Calculated properties

reaction Ru(acac)3* + H* → Ru(acac)2* + Hacac* on Ru(0001), Hacac: acetylacetone (enol), acac: acetylacetonate by r2SCAN+rVV10//rev-vdW-DF2 (remark: the same calculation in rev-vdW-DF2 missed its lab check; an adsorbed state has a lower form, perhaps behind a barrier; only an estimate, as no saddle converged) => reaction barrier referenced to the separately adsorbed reactants 1.02 eV
reaction Mo(CH2CHCH2)Cp(CO)2* + O* → Mo(cyclo[CCHCHCHCH])(CH2CHCH2)(CO)2* + OH* on Mo(110) by r2SCAN+rVV10//rev-vdW-DF2 (remark: the same calculation in rev-vdW-DF2 missed its lab check) => reaction barrier referenced to the separately adsorbed reactants 1.75 eV